First-principles data

Task: estimate the r²SCAN+rVV10 result for the reaction S-S + CH3OH → S-OCH3 + H-S of one molecule with one S-S bond in amorphous GeS2 network (at one 2.05 Å bond picked as typical, with the attacked S bonded to 1 S and 1 Ge, and the leaving S to 1 S and 1 Ge at an angle of 93° to the bond, with the molecule beside it, before it reacts) (remark: a learned potential made the glass).
Answer: internuclear distance r(S–S), attacked atom to leaving atom 2.06 angstrom, d(S–O) between the attacked atom and the O from the molecule 3.09 angstrom, distance between the O of the molecule and the transferred H 0.97 angstrom and separation between the departing sulfur and the hydrogen being transferred 2.56 angstrom